Simulation summary

Task: estimate the harmonic transition-state theory on RPBE//rev-vdW-DF2 result for the reaction MoHCp(CO)3* → MoH(cyclo[CCHCHCHCH])(CO)3* + H* on Mo(110) precovered with 11.4 H per nm² (in-plane cell area 1.75 nm²) (remark: the barrier may be far too high, as the path may not begin at the reactant's lowest pose; may be too fast, as any rise to the separated fragments isn't counted).
Answer: log10 of the reactive sticking coefficient at 300 °C, neglecting site blocking by the layer -7.6

Q: What does r2SCAN give for a Ga atom (bonded to 4 O; 3.78 Å from the defect) at interstitial H (charge +1; as a hydroxyl; nearest metals Ga at 2.3 Å, Zn at 2.4 Å, Zn at 2.5 Å, Zn at 2.5 Å and Ga at 2.9 Å) in low-density non-crystalline InGaZnO4 (mass density 5.53 g/cm³) (remark: not checked against measurements; a learned potential made the glass; without the cell's charged background, about 0.2 eV higher per unit of positive charge; with the core hole its sign may differ)?
A: The initial-state ΔBE(Ga 1s) vs. the Ga mean in the defect-free film is 0.05 eV and the initial-state chemical shift of the Ga 1s XPS binding energy from the same atom's defect-free value is 0.02 eV.

Task: estimate the r2SCAN result for a defect pair of a Ti dopant on a Si site and a N vacancy defect in beta-silicon nitride (nitrogen site having 3 silicon neighbours, mean distance 1.73 Å, excess of spin-up over spin-down worth 0 μB at charge +3 and 1 μB at charge +2, charge +3 relaxed to a metastable form) (remark: one charge is never the lowest (negative U); one charge would lose its carrier to a band; from an extrapolated curve; such barriers missed their lab check, and real ones can be far lower).
Answer: hole capture barrier from Marcus theory (initial charge state +2) 0.47 eV

Q: What does RPBE give for a regular Si-O bond in the near-interface region of SiO2 on the polar surfaces of GaN (1.3 Å into the amorphous SiO2 from interface 1, the Ga face, (0001), of GaN against SiO2, total charge 0, reaction: Si-O + NH3 → Si-NH2 + H-O) (remark: one path at one site in one model; not checked against measurements)?
A: The E_a (forward) is 3.16 eV, the reverse barrier is 2.84 eV and the reaction energy is 0.32 eV.

Q: What does optB88-vdW on rev-vdW-DF2 geometries give for an ordered monolayer of the phosphonic acid C11H26NO3P (R-PO(OH)2 → RPO3H* + ½ H2, R = 11-aminoundecyl) on Rh(111) (clean surface) (surface density 4.6 molecules per nm², 2 in each cell) (remark: not checked against measurements)?
A: The energy of reaction per attached molecule starting from the unfunctionalised substrate and the gas (negative if downhill) is -2.95 eV.

Q: What does HSE06 give for interstitial Ni in α-Al2O3 (space group R-3c) (net spin 1 μB at charge -1 and 0 μB at charge -2) (remark: one charge is never the lowest (negative U); one vibration describes it poorly; from an extrapolated curve; such barriers missed their lab check, and real ones can be far lower)?
A: The Marcus barrier for electron capture in charge state -1 is 0.05 eV.

Task: estimate the HSE06 on r2SCAN geometries result for a recoiling W atom in tungsten disulfide (polytype 2H, knock-on atom with 6 bonds to S, 150-atom box at 0 K, r2SCAN+rVV10 cell parameters, knock-on direction roughly 3° from [-1010] and 38° away from heading toward a bonded neighbor, S atom 1.9 Å ahead lying 1.5 Å off the launch axis, initial kinetic energy 32.6 eV, one simulation) (remark: not checked against measurements; run without spin, though a magnetic state lies lower).
Answer: excess energy of the relaxed damaged cell over the undamaged cell 10.95 eV

Q: What does HISS give for a defect pair of a C dopant on a Si site and an interstitial H atom in α-quartz silica (space group P3221) (overall spin moment 0 μB when the defect charge is +1, 1 μB when it is 0, metastable arrangement when it is 0) (remark: one charge is never the lowest (negative U); one vibration describes it poorly; such barriers missed their lab check, and real ones can be far lower)?
A: The E_b,p (classical, CC diagram, q = 0 before capture) is 1.67 eV and the hole capture barrier from Marcus theory (initial charge state 0) is 1.09 eV.

Q: What does LAK on r2SCAN geometries give for Si3Ge (P-4m2) with Te on 3.12% of the Ge sites (3.8×10²⁰ cm⁻³) (ordered alloy, periodic array of neutral dopants, at the undoped r2SCAN lattice, no spin-orbit coupling) (remark: the same calculation in HSE06 missed its lab check)?
A: The theoretical bandgap shift upon doping, measured between the host-like band edges is -0.244 eV.

Q: What does r2SCAN give for an O atom (bonded to 2 In and 2 Zn at 2.04 to 2.13 Å) in amorphous indium-zinc oxide (1:2 In:Zn) (no defects, quench #5) (remark: such values missed their lab check; a learned potential made the glass)?
A: The ¹⁷O quadrupole coupling C_Q (eQV_zz/h) is -1.64 MHz and the electric field gradient asymmetry parameter is 0.51.

Q: What does r2SCAN give for V_O near the a-La2O3/a-SiO2 interface (z = 4.9 Å into a-La2O3 (z = 0 at interface 1), bonding neighbors: 4 La) (remark: one site in one model; includes a wider rearrangement of the stack; not converged with the cell's size; a lower structure may be missing; the same calculation in HSE06 missed its lab check)?
A: The effective electron correlation energy, U_eff, of the defect in charge state +1 is 0.21 eV.

Q: What does HSE06 + one-dimensional multiphonon theory give for an O vacancy defect in o-hafnium oxide (space group Pca21) (oxygen site having 4 hafnium neighbours, mean distance 2.18 Å, excess of spin-up over spin-down worth 0 μB at charge +2 and 1 μB at charge +1, charge +1 relaxed to a metastable form) (remark: from an extrapolated curve; other routes probably dominate; such values missed their lab check badly, and real capture can be far faster)?
A: The electron capture cross section by direct multiphonon emission at 300 K for the defect in charge state +2 is 4.5e-15 cm², the electron capture cross section by direct multiphonon emission at 150 K for the defect in charge state +2 is 2.2e-15 cm², the direct multiphonon electron capture coefficient at 300 K for the defect in charge state +2 is 3.8e-08 cm³/s and the E_σ for electron capture near 300 K, initial charge state q = +2 is 0.03 eV.